CuSnSbSe3 [P21/m], electrons; HSE06+SOC; Seebeck coefficient at 900 K (doping 1e+18 per cm³) -88 μV/K; Seebeck coefficient at 900 K (doping 1e+19 per cm³) -406 μV/K; Seebeck coefficient at 900 K (doping 1e+20 per cm³) -298 μV/K; Seebeck coefficient at 900 K (doping 1e+21 per cm³) -120 μV/K
ordered inverse spinel Mg2TiO4, holes; r²SCAN+SOC (remark: The holes are so heavy that they may hop rather than move in bands, which the calculation assumes); Seebeck coefficient at 900 K (doping 1e+18 per cm³) 874 μV/K; Seebeck coefficient at 900 K (doping 1e+19 per cm³) 676 μV/K; Seebeck coefficient at 900 K (doping 1e+20 per cm³) 478 μV/K; Seebeck coefficient at 900 K (doping 1e+21 per cm³) 280 μV/K
X2-Sc2SiO5, electrons; HSE06+SOC; Seebeck coefficient at 900 K (doping 1e+18 per cm³) -768 μV/K; Seebeck coefficient at 900 K (doping 1e+19 per cm³) -570 μV/K; Seebeck coefficient at 900 K (doping 1e+20 per cm³) -371 μV/K; Seebeck coefficient at 900 K (doping 1e+21 per cm³) -174 μV/K
MgSeO4 [Pnma, No. 62], holes; HSE06+SOC; Seebeck coefficient at 900 K (doping 1e+18 per cm³) 806 μV/K; Seebeck coefficient at 900 K (doping 1e+19 per cm³) 608 μV/K; Seebeck coefficient at 900 K (doping 1e+20 per cm³) 410 μV/K; Seebeck coefficient at 900 K (doping 1e+21 per cm³) 215 μV/K
Al2CS [I-42d, No. 122], holes; HSE06+SOC; Seebeck coefficient at 900 K (doping 1e+18 per cm³) 789 μV/K; Seebeck coefficient at 900 K (doping 1e+19 per cm³) 591 μV/K; Seebeck coefficient at 900 K (doping 1e+20 per cm³) 394 μV/K; Seebeck coefficient at 900 K (doping 1e+21 per cm³) 207 μV/K
half-Heusler HoPdBi, holes; r²SCAN+SOC (remark: The undoped crystal's own electrons and holes change the coefficient by 10 μV/K or more up to 10¹⁹ per cm³ at 300 K, up to 10²⁰ at 600 K and up to 10²⁰ at 900 K, and the second set's often at heavier doping and lower temperature too. Those values, of which some even have their sign reversed, hang on the gap, and on giving electrons and holes the same relaxation time. In the DFT code and without spin-orbit coupling, HSE06 gives these bands a gap of 0.15 eV); Seebeck coefficient at 900 K (doping 1e+18 per cm³) -41 μV/K; Seebeck coefficient at 900 K (doping 1e+19 per cm³) -26 μV/K; Seebeck coefficient at 900 K (doping 1e+20 per cm³) 81 μV/K
brucite Mg(OH)2 [P-3m1, No. 164], electrons; HSE06+SOC; Seebeck coefficient at 900 K (doping 1e+18 per cm³) -534 μV/K; Seebeck coefficient at 900 K (doping 1e+19 per cm³) -338 μV/K; Seebeck coefficient at 900 K (doping 1e+20 per cm³) -156 μV/K
ZrSnO4 [Cmmm, No. 65], holes; HSE06+SOC; Seebeck coefficient at 900 K (doping 1e+18 per cm³) 717 μV/K; Seebeck coefficient at 900 K (doping 1e+19 per cm³) 519 μV/K; Seebeck coefficient at 900 K (doping 1e+20 per cm³) 324 μV/K; Seebeck coefficient at 900 K (doping 1e+21 per cm³) 152 μV/K
LiClO4 [Pnma, No. 62], holes; r²SCAN+SOC; Seebeck coefficient at 900 K (doping 1e+18 per cm³) 834 μV/K; Seebeck coefficient at 900 K (doping 1e+19 per cm³) 635 μV/K; Seebeck coefficient at 900 K (doping 1e+20 per cm³) 437 μV/K; Seebeck coefficient at 900 K (doping 1e+21 per cm³) 240 μV/K
ZrZn [Pm-3m, No. 221], electrons; HSE06+SOC; Seebeck coefficient at 900 K (doping 1e+18 per cm³) 21 μV/K; Seebeck coefficient at 900 K (doping 1e+19 per cm³) 20 μV/K; Seebeck coefficient at 900 K (doping 1e+20 per cm³) 14 μV/K; Seebeck coefficient at 900 K (doping 1e+21 per cm³) -48 μV/K
rocksalt SrS [Fm-3m, No. 225], holes; r²SCAN+SOC; Seebeck coefficient at 900 K (doping 1e+18 per cm³) 742 μV/K; Seebeck coefficient at 900 K (doping 1e+19 per cm³) 544 μV/K; Seebeck coefficient at 900 K (doping 1e+20 per cm³) 349 μV/K; Seebeck coefficient at 900 K (doping 1e+21 per cm³) 178 μV/K
NaGaH3BP2O10 [C2/c, No. 15], electrons; HSE06+SOC; Seebeck coefficient at 900 K (doping 1e+18 per cm³) -552 μV/K; Seebeck coefficient at 900 K (doping 1e+19 per cm³) -355 μV/K; Seebeck coefficient at 900 K (doping 1e+20 per cm³) -172 μV/K
CaAu2F12 [P-4m2, No. 115], electrons; HSE06+SOC; Seebeck coefficient at 900 K (doping 1e+18 per cm³) -761 μV/K; Seebeck coefficient at 900 K (doping 1e+19 per cm³) -562 μV/K; Seebeck coefficient at 900 K (doping 1e+20 per cm³) -366 μV/K; Seebeck coefficient at 900 K (doping 1e+21 per cm³) -179 μV/K
PbZrO4 [I41/a], electrons; r²SCAN+SOC; Seebeck coefficient at 900 K (doping 1e+18 per cm³) -538 μV/K; Seebeck coefficient at 900 K (doping 1e+19 per cm³) -342 μV/K; Seebeck coefficient at 900 K (doping 1e+20 per cm³) -164 μV/K
DyAlO3 perovskite, holes; hybrid DFT (HSE06); Seebeck coefficient at 900 K (doping 1e+18 per cm³) 849 μV/K; Seebeck coefficient at 900 K (doping 1e+19 per cm³) 651 μV/K; Seebeck coefficient at 900 K (doping 1e+20 per cm³) 453 μV/K; Seebeck coefficient at 900 K (doping 1e+21 per cm³) 259 μV/K
Sr2LaTaN4 [Pmn21, No. 31], electrons; r²SCAN+SOC; Seebeck coefficient at 900 K (doping 1e+18 per cm³) -671 μV/K; Seebeck coefficient at 900 K (doping 1e+19 per cm³) -473 μV/K; Seebeck coefficient at 900 K (doping 1e+20 per cm³) -278 μV/K; Seebeck coefficient at 900 K (doping 1e+21 per cm³) -106 μV/K